DFT results

crystal & system & functional & nearest Ni neighbor distance of the Ti solute [Å] & nearest Al neighbor distance of the Ti solute [Å] & Voronoi volume V_V of solute Ti [Å^3] \\
\hline
NiAl (CsCl prototype), Σ5 (310)[001] symmetric tilt GB, Ti on Al site & optimal segregation site, A = 0.78 nm² per solute atom & r2SCAN & 2.43 & 2.84 & 12.9 \\